Relaxed structures from a DFT study of these cases:
- methoxo(methyl)bis(methylcyclopentadienyl)hafnium adsorbed on TiN(111), with a full layer of O in the places of the next N, and H on one O in three
- the reaction O-H* + Hf(MeCp)2Me(OMe) → O-Hf(MeCp)2(OMe)* + CH4 (Hf(MeCp)2Me(OMe) = methoxo(methyl)bis(methylcyclopentadienyl)hafnium) on TiN(111), with a full layer of O in the places of the next N, and H on one O in three
- the reaction O-H* + Hf(MeCp)2Me(OMe) → O-Hf(MeCp)2Me* + MeOH (Hf(MeCp)2Me(OMe) = methoxo(methyl)bis(methylcyclopentadienyl)hafnium) on TiN(111), with a full layer of O in the places of the next N, and H on one O in three

They can include metastable forms and reference structures, such as a clean host or a free molecule. Learned potentials proposed many of the starting structures, and made any amorphous part.

A slab (C14H27HfN63O43Ti84), relaxed in r2SCAN+rVV10 with the first 84 atoms held:
232
Lattice="13.6884 0 0 -6.8442 11.8545 0 0 0 32.5" pbc="T T F"
O 4.563 0 6
O 1.63 0.564 6
O 12.385 1.129 6
O 9.452 1.694 6
O 6.518 2.258 6
O 3.585 2.822 6
O 0.652 3.387 6
O -2.281 3.952 6
O 8.474 4.516 6
O 5.541 5.08 6
O 2.607 5.645 6
O -0.326 6.21 6
O -3.259 6.774 6
O 7.496 7.338 6
O 4.563 7.903 6
O 1.63 8.468 6
O -1.304 9.032 6
O -4.237 9.596 6
O 6.518 10.161 6
O 3.585 10.726 6
O 0.652 11.29 6
Ti 9.126 0 6.95
Ti 6.192 0.564 6.95
Ti 3.259 1.129 6.95
Ti 0.326 1.694 6.95
Ti 11.081 2.258 6.95
Ti 8.148 2.822 6.95
Ti 5.215 3.387 6.95
Ti 2.281 3.952 6.95
Ti -0.652 4.516 6.95
Ti 10.103 5.08 6.95
Ti 7.17 5.645 6.95
Ti 4.237 6.21 6.95
Ti 1.304 6.774 6.95
Ti -1.63 7.338 6.95
Ti -4.563 7.903 6.95
Ti 6.192 8.468 6.95
Ti 3.259 9.032 6.95
Ti 0.326 9.596 6.95
Ti -2.607 10.161 6.95
Ti -5.541 10.726 6.95
Ti 5.215 11.29 6.95
N 0 0 8.17
N 10.755 0.564 8.17
N 7.822 1.129 8.17
N 4.889 1.694 8.17
N 1.956 2.258 8.17
N -0.978 2.822 8.17
N 9.778 3.387 8.17
N 6.844 3.952 8.17
N 3.911 4.516 8.17
N 0.978 5.08 8.17
N -1.956 5.645 8.17
N 8.8 6.21 8.17
N 5.866 6.774 8.17
N 2.933 7.338 8.17
N 0 7.903 8.17
N -2.933 8.468 8.17
N 7.822 9.032 8.17
N 4.889 9.596 8.17
N 1.956 10.161 8.17
N -0.978 10.726 8.17
N -3.911 11.29 8.17
Ti 4.563 0 9.389
Ti 1.63 0.564 9.389
Ti 12.385 1.129 9.389
Ti 9.452 1.694 9.389
Ti 6.518 2.258 9.389
Ti 3.585 2.822 9.389
Ti 0.652 3.387 9.389
Ti -2.281 3.952 9.389
Ti 8.474 4.516 9.389
Ti 5.541 5.08 9.389
Ti 2.607 5.645 9.389
Ti -0.326 6.21 9.389
Ti -3.259 6.774 9.389
Ti 7.496 7.338 9.389
Ti 4.563 7.903 9.389
Ti 1.63 8.468 9.389
Ti -1.304 9.032 9.389
Ti -4.237 9.596 9.389
Ti 6.518 10.161 9.389
Ti 3.585 10.726 9.389
Ti 0.652 11.29 9.389
N 9.122 0.004 10.612
N 6.196 0.567 10.612
N 3.258 1.125 10.613
N 0.323 1.697 10.613
N 11.085 2.26 10.612
N 8.148 2.82 10.613
N 5.212 3.39 10.613
N 2.285 3.954 10.613
N -0.653 4.512 10.612
N 10.1 5.084 10.613
N 7.174 5.647 10.613
N 4.236 6.206 10.612
N 1.301 6.778 10.612
N -1.626 7.34 10.612
N 9.124 7.9 10.613
N 6.189 8.471 10.613
N 3.263 9.034 10.613
N 0.325 9.594 10.612
N -2.611 10.164 10.613
N -5.537 10.727 10.613
N 5.214 11.286 10.613
Ti 0.001 0 11.833
Ti 10.754 0.565 11.832
Ti 4.889 1.695 11.834
Ti 1.955 2.258 11.833
Ti 9.777 3.389 11.835
Ti 6.845 3.952 11.835
Ti 0.977 5.082 11.833
Ti -1.956 5.646 11.834
Ti 5.866 6.775 11.834
Ti 2.935 7.339 11.834
Ti -2.934 8.468 11.834
Ti 7.822 9.033 11.835
Ti 1.955 10.162 11.833
Ti -0.978 10.727 11.833
Ti 7.821 1.131 11.851
Ti -0.979 2.824 11.851
Ti 3.911 4.518 11.85
Ti 8.8 6.211 11.851
Ti -0.001 7.904 11.851
Ti 4.888 9.598 11.852
Ti -3.911 11.291 11.852
N 1.639 0.557 13.068
N 12.386 1.141 13.066
N 9.44 1.691 13.068
N 6.528 2.251 13.068
N 3.588 2.835 13.066
N 0.641 3.383 13.065
N -2.274 3.944 13.067
N 8.476 4.529 13.068
N 5.529 5.078 13.068
N 2.616 5.639 13.066
N -0.325 6.221 13.065
N -3.27 6.771 13.069
N 7.505 7.331 13.068
N 4.565 7.916 13.068
N 1.619 8.466 13.065
N -1.295 9.027 13.067
N -4.234 9.609 13.068
N 6.507 10.157 13.068
N 3.594 10.718 13.068
N 0.654 11.304 13.067
N -2.293 11.851 13.069
Ti 6.115 0.54 14.25
Ti 3.274 1.211 14.249
Ti 5.277 3.335 14.248
Ti 2.206 3.927 14.243
Ti -0.638 4.591 14.245
Ti 10.165 5.029 14.248
Ti 7.092 5.619 14.249
Ti 1.36 6.729 14.242
Ti -1.7 7.316 14.248
Ti -5.618 10.7 14.25
Ti 5.23 11.371 14.249
Ti 2.342 11.803 14.249
Ti 0.386 1.643 14.251
Ti 11.005 2.233 14.253
Ti 8.164 2.904 14.25
Ti 4.25 6.292 14.251
Ti -4.546 7.985 14.25
Ti 6.253 8.415 14.25
Ti 3.181 9.006 14.251
Ti 0.341 9.676 14.252
Ti -2.545 10.108 14.253
O 0 0 15.267
O 10.755 0.564 15.267
O 4.888 1.696 15.27
O 1.955 2.263 15.27
O 9.78 3.39 15.271
O 6.844 3.954 15.27
O 0.979 5.081 15.273
O -1.954 5.645 15.279
O 5.866 6.774 15.27
O 2.931 7.336 15.271
O -2.933 8.466 15.271
O 7.822 9.032 15.27
O 1.956 10.163 15.267
O -0.978 10.728 15.267
O 7.823 1.13 15.381
O -0.98 2.811 15.364
O 3.91 4.516 15.383
O 8.799 6.211 15.383
O 0.003 7.915 15.364
O 4.888 9.598 15.382
O -3.911 11.292 15.382
H 7.827 1.125 16.344
H -0.975 2.801 16.335
H 3.926 4.504 16.345
H 8.784 6.214 16.345
H 0.009 7.91 16.337
H 4.887 9.604 16.344
H -3.915 11.297 16.345
H 0.716 3.89 17.328
H 1.209 6.258 17.345
H -1.921 4.423 17.505
H -1.454 6.682 17.458
C 0.066 3.614 18.146
C -1.33 3.891 18.237
C 0.675 6.738 18.154
C -0.733 6.978 18.207
H 3.244 6.467 19.161
C 0.437 2.907 19.312
C 1.261 7.27 19.329
H 3.175 8.218 19.329
C -1.01 7.61 19.434
H 1.434 2.562 19.545
C -1.788 3.369 19.467
C 2.716 7.282 19.659
H 10.891 3.429 19.845
H -1.984 7.9 19.794
Hf -0.184 5.269 19.974
C -0.7 2.76 20.14
C 0.215 7.779 20.127
H 2.875 7.188 20.733
H -2.828 5.759 21.042
H 0.33 8.202 21.115
H 12.906 0.979 21.323
O 1.238 5.02 21.255
C -0.757 2.064 21.459
C -1.838 5.581 21.473
H 2.316 3.292 21.601
H 3.201 4.814 21.82
C 2.224 4.331 21.947
H 12.038 2.348 22.014
H 0.112 2.296 22.078
H -1.927 4.71 22.131
H -1.603 6.443 22.105
H 1.995 4.312 23.018

A slab (C14H27HfN63O43Ti84), relaxed in r2SCAN+rVV10 with the first 84 atoms held:
232
Lattice="13.6884 0 0 -6.8442 11.8545 0 0 0 32.5" pbc="T T F"
O 4.563 0 6
O 1.63 0.564 6
O 12.385 1.129 6
O 9.452 1.694 6
O 6.518 2.258 6
O 3.585 2.822 6
O 0.652 3.387 6
O -2.281 3.952 6
O 8.474 4.516 6
O 5.541 5.08 6
O 2.607 5.645 6
O -0.326 6.21 6
O -3.259 6.774 6
O 7.496 7.338 6
O 4.563 7.903 6
O 1.63 8.468 6
O -1.304 9.032 6
O -4.237 9.596 6
O 6.518 10.161 6
O 3.585 10.726 6
O 0.652 11.29 6
Ti 9.126 0 6.95
Ti 6.192 0.564 6.95
Ti 3.259 1.129 6.95
Ti 0.326 1.694 6.95
Ti 11.081 2.258 6.95
Ti 8.148 2.822 6.95
Ti 5.215 3.387 6.95
Ti 2.281 3.952 6.95
Ti -0.652 4.516 6.95
Ti 10.103 5.08 6.95
Ti 7.17 5.645 6.95
Ti 4.237 6.21 6.95
Ti 1.304 6.774 6.95
Ti -1.63 7.338 6.95
Ti -4.563 7.903 6.95
Ti 6.192 8.468 6.95
Ti 3.259 9.032 6.95
Ti 0.326 9.596 6.95
Ti -2.607 10.161 6.95
Ti -5.541 10.726 6.95
Ti 5.215 11.29 6.95
N 0 0 8.17
N 10.755 0.564 8.17
N 7.822 1.129 8.17
N 4.889 1.694 8.17
N 1.956 2.258 8.17
N -0.978 2.822 8.17
N 9.778 3.387 8.17
N 6.844 3.952 8.17
N 3.911 4.516 8.17
N 0.978 5.08 8.17
N -1.956 5.645 8.17
N 8.8 6.21 8.17
N 5.866 6.774 8.17
N 2.933 7.338 8.17
N 0 7.903 8.17
N -2.933 8.468 8.17
N 7.822 9.032 8.17
N 4.889 9.596 8.17
N 1.956 10.161 8.17
N -0.978 10.726 8.17
N -3.911 11.29 8.17
Ti 4.563 0 9.389
Ti 1.63 0.564 9.389
Ti 12.385 1.129 9.389
Ti 9.452 1.694 9.389
Ti 6.518 2.258 9.389
Ti 3.585 2.822 9.389
Ti 0.652 3.387 9.389
Ti -2.281 3.952 9.389
Ti 8.474 4.516 9.389
Ti 5.541 5.08 9.389
Ti 2.607 5.645 9.389
Ti -0.326 6.21 9.389
Ti -3.259 6.774 9.389
Ti 7.496 7.338 9.389
Ti 4.563 7.903 9.389
Ti 1.63 8.468 9.389
Ti -1.304 9.032 9.389
Ti -4.237 9.596 9.389
Ti 6.518 10.161 9.389
Ti 3.585 10.726 9.389
Ti 0.652 11.29 9.389
N 9.122 0.003 10.614
N 6.197 0.567 10.614
N 3.259 1.126 10.612
N 0.323 1.697 10.612
N 11.084 2.26 10.613
N 8.147 2.819 10.614
N 5.212 3.39 10.613
N 2.286 3.953 10.612
N -0.653 4.512 10.611
N 10.099 5.083 10.612
N 7.172 5.646 10.613
N 4.236 6.206 10.613
N 1.302 6.778 10.611
N -1.626 7.34 10.61
N 9.124 7.899 10.612
N 6.188 8.471 10.613
N 3.263 9.035 10.613
N 0.326 9.594 10.612
N -2.61 10.165 10.612
N -5.537 10.728 10.612
N 5.213 11.287 10.613
Ti 0 0.001 11.834
Ti 10.754 0.565 11.835
Ti 4.889 1.695 11.836
Ti 1.956 2.258 11.833
Ti 9.778 3.388 11.838
Ti 6.843 3.953 11.836
Ti 3.913 4.516 11.849
Ti 0.979 5.082 11.83
Ti -1.959 5.644 11.83
Ti 8.797 6.21 11.849
Ti 5.866 6.776 11.836
Ti 2.933 7.339 11.834
Ti 0.001 7.905 11.848
Ti -2.934 8.468 11.829
Ti 7.821 9.033 11.833
Ti 1.954 10.163 11.837
Ti -0.976 10.727 11.834
Ti 7.823 1.133 11.851
Ti -0.978 2.823 11.85
Ti 4.887 9.598 11.852
Ti -3.91 11.293 11.85
N 1.64 0.557 13.068
N 12.387 1.142 13.067
N 9.439 1.69 13.071
N 6.528 2.251 13.071
N 3.589 2.836 13.068
N 0.641 3.383 13.064
N -2.274 3.944 13.066
N 8.476 4.53 13.07
N 5.529 5.078 13.07
N 2.615 5.641 13.066
N -0.322 6.219 13.056
N -3.27 6.77 13.062
N 7.504 7.331 13.067
N 4.564 7.916 13.068
N 1.617 8.466 13.067
N -1.293 9.029 13.061
N -4.235 9.61 13.064
N 6.507 10.158 13.068
N 3.594 10.719 13.069
N 0.653 11.297 13.073
N -2.292 11.853 13.068
Ti 0.389 1.642 14.247
Ti 2.206 3.929 14.243
Ti -0.643 4.596 14.237
Ti 4.25 6.29 14.249
Ti -1.684 7.318 14.232
Ti -4.55 7.982 14.241
Ti 3.182 9.007 14.25
Ti -2.546 10.112 14.244
Ti 5.229 11.372 14.25
Ti 6.117 0.536 14.251
Ti 3.275 1.212 14.251
Ti 11.004 2.235 14.251
Ti 8.164 2.904 14.252
Ti 5.277 3.336 14.254
Ti 10.165 5.034 14.251
Ti 7.095 5.621 14.256
Ti 1.351 6.738 14.253
Ti 6.254 8.416 14.251
Ti 0.336 9.656 14.267
Ti -5.617 10.7 14.25
Ti 2.342 11.802 14.251
O 0.001 0.002 15.269
O 10.756 0.566 15.271
O 4.889 1.694 15.27
O 1.954 2.264 15.267
O 9.781 3.392 15.276
O 6.844 3.953 15.272
O 0.979 5.084 15.258
O -1.95 5.649 15.27
O 5.864 6.777 15.27
O 2.93 7.34 15.272
O -2.93 8.473 15.251
O 7.825 9.033 15.267
O 1.957 10.163 15.269
O -0.981 10.724 15.276
O 7.822 1.129 15.386
O -0.973 2.823 15.385
O 3.907 4.518 15.383
O 8.802 6.215 15.385
O -0.015 7.883 15.371
O 4.89 9.597 15.383
O -3.91 11.29 15.382
H 7.82 1.13 16.348
H -0.954 2.786 16.347
H 3.894 4.524 16.346
H 4.899 9.596 16.345
H -3.908 11.287 16.345
H 8.819 6.234 16.351
H -0.084 7.788 16.375
H -2.896 7.262 16.926
H 0.313 4.5 17.199
H 2.321 6.277 17.458
H 1.67 8.839 17.597
H 0.202 9.823 17.635
H 10.472 4.783 17.911
H -2.42 9.649 17.921
C -3.046 6.999 17.96
O -0.083 7.804 17.973
C 0.711 8.975 18.105
C 0.296 4.567 18.279
H 3.341 5.314 18.543
C -3.185 5.695 18.492
C 2.467 5.974 18.496
H -3.92 9.871 18.836
H -1.509 3.409 18.901
C -2.927 9.41 18.859
C 1.262 5.278 19.039
C -3.044 7.93 19.021
H 2.714 6.864 19.077
C -0.65 4.006 19.17
Hf -0.949 6.504 19.228
H 0.89 9.207 19.158
H -2.373 9.871 19.678
C -3.28 5.817 19.9
C -3.18 7.19 20.224
C 0.879 5.18 20.394
C -0.3 4.398 20.479
H 10.302 5.006 20.605
C -0.392 7.743 21.02
H 0.691 7.909 21.035
H -0.873 8.726 20.98
H 1.396 5.628 21.228
H -3.198 7.606 21.22
H -0.835 4.154 21.385
H -0.653 7.296 21.984

A slab (C13H23HfN63O43Ti84), relaxed in r2SCAN+rVV10 with the first 84 atoms held:
227
Lattice="13.6884 0 0 -6.8442 11.8545 0 0 0 32.5" pbc="T T F"
O 4.563 0 6
O 1.629 0.565 6
O 12.385 1.129 6
O 9.452 1.694 6
O 6.518 2.258 6
O 3.585 2.823 6
O 0.652 3.387 6
O -2.281 3.952 6
O 8.474 4.516 6
O 5.541 5.081 6
O 2.607 5.645 6
O -0.326 6.21 6
O -3.259 6.774 6
O 7.496 7.339 6
O 4.563 7.903 6
O 1.63 8.467 6
O -1.304 9.032 6
O -4.237 9.597 6
O 6.518 10.161 6
O 3.585 10.726 6
O 0.652 11.29 6
Ti 9.126 0 6.95
Ti 6.192 0.565 6.95
Ti 3.259 1.129 6.95
Ti 0.326 1.694 6.95
Ti 11.081 2.258 6.95
Ti 8.148 2.823 6.95
Ti 5.215 3.387 6.95
Ti 2.281 3.952 6.95
Ti -0.652 4.516 6.95
Ti 10.103 5.081 6.95
Ti 7.17 5.645 6.95
Ti 4.237 6.21 6.95
Ti 1.304 6.774 6.95
Ti -1.63 7.339 6.95
Ti -4.563 7.903 6.95
Ti 6.192 8.467 6.95
Ti 3.259 9.032 6.95
Ti 0.326 9.597 6.95
Ti -2.607 10.161 6.95
Ti -5.541 10.726 6.95
Ti 5.215 11.29 6.95
N 0 0 8.17
N 10.755 0.565 8.17
N 7.822 1.129 8.17
N 4.889 1.694 8.17
N 1.956 2.258 8.17
N -0.978 2.823 8.17
N 9.777 3.387 8.17
N 6.844 3.952 8.17
N 3.911 4.516 8.17
N 0.978 5.081 8.17
N -1.956 5.645 8.17
N 8.8 6.21 8.17
N 5.866 6.774 8.17
N 2.933 7.339 8.17
N 0 7.903 8.17
N -2.933 8.467 8.17
N 7.822 9.032 8.17
N 4.889 9.597 8.17
N 1.956 10.161 8.17
N -0.978 10.726 8.17
N -3.911 11.29 8.17
Ti 4.563 0 9.389
Ti 1.629 0.565 9.389
Ti 12.385 1.129 9.389
Ti 9.452 1.694 9.389
Ti 6.518 2.258 9.389
Ti 3.585 2.823 9.389
Ti 0.652 3.387 9.389
Ti -2.281 3.952 9.389
Ti 8.474 4.516 9.389
Ti 5.541 5.081 9.389
Ti 2.607 5.645 9.389
Ti -0.326 6.21 9.389
Ti -3.259 6.774 9.389
Ti 7.496 7.339 9.389
Ti 4.563 7.903 9.389
Ti 1.63 8.467 9.389
Ti -1.304 9.032 9.389
Ti -4.237 9.597 9.389
Ti 6.518 10.161 9.389
Ti 3.585 10.726 9.389
Ti 0.652 11.29 9.389
N 9.121 0.006 10.614
N 6.198 0.567 10.615
N 3.262 1.126 10.615
N 0.323 1.698 10.613
N 11.084 2.26 10.614
N 8.148 2.816 10.615
N 5.212 3.389 10.613
N 2.283 3.953 10.611
N -0.653 4.511 10.613
N 10.099 5.079 10.614
N 7.176 5.643 10.612
N 4.235 6.205 10.61
N 1.298 6.776 10.611
N -1.627 7.34 10.611
N -4.561 7.901 10.609
N 6.191 8.471 10.606
N 3.261 9.038 10.612
N 0.324 9.595 10.613
N -2.609 10.168 10.615
N -5.537 10.729 10.61
N 5.21 11.289 10.614
Ti 0.001 0.003 11.832
Ti 10.749 0.566 11.843
Ti 4.893 1.689 11.842
Ti 1.959 2.259 11.838
Ti 9.774 3.385 11.843
Ti 6.849 3.948 11.835
Ti 3.909 4.515 11.845
Ti 0.976 5.081 11.834
Ti -1.957 5.644 11.834
Ti 8.805 6.219 11.837
Ti 5.866 6.776 11.824
Ti 2.929 7.341 11.828
Ti -0.001 7.906 11.848
Ti -2.929 8.47 11.834
Ti 7.822 9.034 11.833
Ti 4.896 9.592 11.835
Ti 1.957 10.169 11.836
Ti -0.979 10.736 11.843
Ti -3.921 11.291 11.843
Ti 7.822 1.129 11.863
Ti -0.98 2.823 11.852
N 4.568 0.004 13.082
N 1.643 0.557 13.069
N 12.387 1.143 13.067
N 9.438 1.688 13.08
N 6.528 2.244 13.075
N 3.584 2.835 13.064
N 0.638 3.383 13.069
N -2.274 3.942 13.071
N 8.476 4.514 13.07
N 5.527 5.081 13.052
N 2.615 5.637 13.064
N -0.324 6.223 13.067
N -3.272 6.766 13.065
N 7.508 7.327 13.055
N 4.565 7.919 13.056
N 1.62 8.461 13.057
N -1.299 9.024 13.061
N -4.23 9.615 13.063
N 6.505 10.159 13.059
N 3.582 10.729 13.069
N 0.654 11.311 13.078
Ti 5.261 3.338 14.222
Ti 2.202 3.924 14.25
Ti 7.092 5.623 14.229
Ti 4.255 6.292 14.237
Ti 1.367 6.723 14.248
Ti -1.709 7.315 14.247
Ti -4.549 7.983 14.235
Ti 6.258 8.418 14.233
Ti 3.182 9.013 14.234
Ti 0.337 9.664 14.211
Ti -5.616 10.698 14.243
Ti 5.226 11.366 14.237
Ti 6.181 0.566 14.326
Ti 3.285 1.208 14.251
Ti 0.387 1.637 14.25
Ti 11.005 2.233 14.256
Ti 8.153 2.831 14.291
Ti -0.639 4.598 14.25
Ti 10.159 5.022 14.251
Ti -2.54 10.114 14.25
Ti 2.293 11.847 14.308
O 6.827 3.968 15.209
O 1.964 10.151 15.243
O 10.768 0.551 15.258
O 4.887 1.708 15.285
O 1.957 2.257 15.269
O 9.782 3.394 15.274
O 0.979 5.084 15.27
O -1.96 5.646 15.269
O 5.87 6.775 15.256
O 2.938 7.346 15.264
O -2.936 8.471 15.265
O 7.822 9.031 15.263
O -0.983 10.72 15.266
O 6.84 11.851 15.269
O -0.977 2.822 15.386
O 3.911 4.525 15.378
O 8.793 6.215 15.38
O 0 7.905 15.38
O 4.901 9.584 15.361
O -3.913 11.289 15.383
O 7.829 1.139 15.597
H -0.983 2.821 16.349
H 3.901 4.557 16.34
H 8.781 6.291 16.34
H -0.011 7.892 16.343
H 4.913 9.543 16.323
H -3.94 11.279 16.345
H 0.478 10.157 16.81
H 8.214 4.214 16.918
H 5.735 3.146 17.078
H 3.659 10.703 17.329
H 11.847 0.716 17.403
H 2.998 9.08 17.56
Hf 8.054 1.222 17.808
O 9.962 1.38 17.826
C 7.784 3.724 17.77
C 0.637 10.604 17.767
C 6.477 3.166 17.858
C 3.158 10.046 18.044
C 11.283 1.196 18.211
H -1.395 11.378 18.249
H 11.758 2.157 18.447
H 10.42 4.091 18.425
C 1.857 10.643 18.467
C -0.358 11.267 18.53
H 3.815 9.906 18.904
C 8.45 3.499 18.989
H 11.355 0.565 19.106
C 6.348 2.581 19.125
C 9.816 3.987 19.327
H 5.475 2.066 19.493
C 1.62 11.36 19.668
C 0.25 11.697 19.726
C 7.58 2.755 19.814
H 9.758 4.97 19.805
H 10.328 3.316 20.017
H 2.36 11.577 20.426
H 6.611 0.353 20.541
H 7.809 2.413 20.813

A slab (C13H23HfN63O43Ti84), relaxed in r2SCAN+rVV10 with the first 84 atoms held:
227
Lattice="13.6884 0 0 -6.8442 11.8545 0 0 0 32.5" pbc="T T F"
O 4.563 0 6
O 1.63 0.564 6
O 12.385 1.129 6
O 9.452 1.694 6
O 6.518 2.258 6
O 3.585 2.822 6
O 0.652 3.387 6
O -2.281 3.952 6
O 8.474 4.516 6
O 5.541 5.08 6
O 2.607 5.645 6
O -0.326 6.21 6
O -3.259 6.774 6
O 7.496 7.338 6
O 4.563 7.903 6
O 1.63 8.468 6
O -1.304 9.032 6
O -4.237 9.596 6
O 6.518 10.161 6
O 3.585 10.726 6
O 0.652 11.29 6
Ti 9.126 0 6.95
Ti 6.192 0.564 6.95
Ti 3.259 1.129 6.95
Ti 0.326 1.694 6.95
Ti 11.081 2.258 6.95
Ti 8.148 2.822 6.95
Ti 5.215 3.387 6.95
Ti 2.281 3.952 6.95
Ti -0.652 4.516 6.95
Ti 10.103 5.08 6.95
Ti 7.17 5.645 6.95
Ti 4.237 6.21 6.95
Ti 1.304 6.774 6.95
Ti -1.63 7.338 6.95
Ti -4.563 7.903 6.95
Ti 6.192 8.468 6.95
Ti 3.259 9.032 6.95
Ti 0.326 9.596 6.95
Ti -2.607 10.161 6.95
Ti -5.541 10.726 6.95
Ti 5.215 11.29 6.95
N 0 0 8.169
N 10.755 0.564 8.169
N 7.822 1.129 8.169
N 4.889 1.694 8.169
N 1.956 2.258 8.169
N -0.978 2.822 8.169
N 9.778 3.387 8.169
N 6.844 3.952 8.169
N 3.911 4.516 8.169
N 0.978 5.08 8.169
N -1.956 5.645 8.169
N 8.8 6.21 8.169
N 5.866 6.774 8.169
N 2.933 7.338 8.169
N 0 7.903 8.169
N -2.933 8.468 8.169
N 7.822 9.032 8.169
N 4.889 9.596 8.169
N 1.956 10.161 8.169
N -0.978 10.726 8.169
N -3.911 11.29 8.169
Ti 4.563 0 9.389
Ti 1.63 0.564 9.389
Ti 12.385 1.129 9.389
Ti 9.452 1.694 9.389
Ti 6.518 2.258 9.389
Ti 3.585 2.822 9.389
Ti 0.652 3.387 9.389
Ti -2.281 3.952 9.389
Ti 8.474 4.516 9.389
Ti 5.541 5.08 9.389
Ti 2.607 5.645 9.389
Ti -0.326 6.21 9.389
Ti -3.259 6.774 9.389
Ti 7.496 7.338 9.389
Ti 4.563 7.903 9.389
Ti 1.63 8.468 9.389
Ti -1.304 9.032 9.389
Ti -4.237 9.596 9.389
Ti 6.518 10.161 9.389
Ti 3.585 10.726 9.389
Ti 0.652 11.29 9.389
N 9.121 0.006 10.615
N 6.198 0.568 10.614
N 3.263 1.126 10.615
N 0.324 1.696 10.61
N 11.084 2.259 10.613
N 8.146 2.817 10.615
N 5.212 3.39 10.614
N 2.286 3.953 10.611
N -0.651 4.513 10.61
N 10.098 5.081 10.612
N 7.173 5.643 10.616
N 4.236 6.206 10.613
N 1.301 6.778 10.61
N -1.625 7.341 10.609
N 9.123 7.9 10.609
N 6.188 8.47 10.61
N 3.261 9.038 10.615
N 0.326 9.595 10.613
N -2.609 10.167 10.613
N -5.538 10.727 10.609
N 5.21 11.287 10.615
Ti 0 0.002 11.832
Ti 10.749 0.562 11.841
Ti 4.895 1.693 11.842
Ti 1.959 2.258 11.832
Ti -0.976 2.823 11.844
Ti 9.771 3.389 11.836
Ti 6.846 3.947 11.845
Ti 0.98 5.082 11.83
Ti -1.956 5.645 11.828
Ti 8.8 6.216 11.84
Ti 5.865 6.776 11.833
Ti 2.931 7.343 11.835
Ti 0.001 7.905 11.845
Ti -2.934 8.466 11.828
Ti 7.819 9.033 11.836
Ti 4.892 9.591 11.844
Ti 1.959 10.171 11.843
Ti -0.978 10.734 11.835
Ti -3.921 11.292 11.838
Ti 7.822 1.13 11.862
Ti 3.912 4.517 11.85
N 4.565 0.004 13.071
N 1.645 0.555 13.065
N 12.39 1.142 13.06
N 9.439 1.685 13.077
N 6.527 2.249 13.077
N 3.588 2.835 13.068
N 0.642 3.383 13.062
N -2.27 3.945 13.057
N 8.472 4.514 13.073
N 5.527 5.077 13.067
N 2.617 5.638 13.066
N -0.323 6.225 13.061
N -3.274 6.768 13.06
N 7.503 7.326 13.064
N 4.563 7.922 13.068
N 1.62 8.463 13.063
N -1.298 9.023 13.054
N -4.234 9.612 13.058
N 6.502 10.158 13.064
N 3.579 10.73 13.081
N 0.66 11.309 13.076
Ti 3.283 1.207 14.249
Ti 0.391 1.636 14.243
Ti 11.014 2.235 14.234
Ti 2.202 3.925 14.246
Ti -0.636 4.6 14.238
Ti 10.163 5.027 14.235
Ti 7.093 5.615 14.246
Ti 4.253 6.294 14.246
Ti 1.367 6.723 14.247
Ti -1.71 7.315 14.24
Ti -4.553 7.979 14.236
Ti 6.253 8.419 14.248
Ti 0.342 9.667 14.22
Ti -2.549 10.107 14.234
Ti -5.616 10.699 14.242
Ti 5.226 11.369 14.238
Ti 6.184 0.569 14.294
Ti 8.147 2.829 14.287
Ti 5.271 3.335 14.252
Ti 3.178 9.017 14.252
Ti 2.294 11.845 14.327
O 9.802 3.388 15.24
O -0.991 10.713 15.214
O 13.686 0.001 15.267
O 10.775 0.582 15.256
O 4.883 1.698 15.283
O 1.958 2.257 15.266
O 6.829 3.96 15.264
O 0.976 5.082 15.267
O -1.959 5.643 15.264
O 5.868 6.775 15.267
O 2.932 7.343 15.269
O -2.935 8.471 15.258
O 7.823 9.032 15.266
O 1.944 10.152 15.276
O -0.96 2.827 15.363
O 3.905 4.522 15.381
O 8.801 6.21 15.384
O -0.007 7.9 15.377
O 4.887 9.602 15.384
O -3.909 11.283 15.382
O 7.817 1.144 15.586
H -0.95 2.848 16.325
H 3.884 4.533 16.342
H 8.81 6.273 16.344
H -0.026 7.866 16.339
H 4.893 9.609 16.347
H -3.949 11.242 16.343
H 8.462 4.081 16.768
H 5.11 0.109 17.02
H 0.195 10.069 17
H 11.658 0.07 17.43
H 11.17 2.29 17.425
H 11.155 4.055 17.521
C 8.401 3.603 17.722
O 9.663 0.217 17.839
Hf 7.958 1.086 17.799
C -0.057 10.715 17.82
C -1.071 11.714 17.83
C 10.93 3.139 18.071
H 6.216 3.694 18.143
C 4.098 11.704 18.23
C 9.489 3.1 18.458
C 7.205 3.392 18.456
H 4.145 10.631 18.455
H 2.208 9.399 18.616
H 11.569 3.089 18.955
H 11.255 0.391 19.133
C 5.829 0.509 19.072
C 0.605 10.734 19.061
H 5.196 1.325 19.383
C 1.679 9.793 19.484
C 8.957 2.547 19.652
C 7.563 2.775 19.671
C 0.041 11.779 19.823
H 1.245 8.946 20.024
H 2.402 10.27 20.147
H 9.532 2.067 20.433
H 6.895 2.508 20.471
H 7.19 0.2 20.823
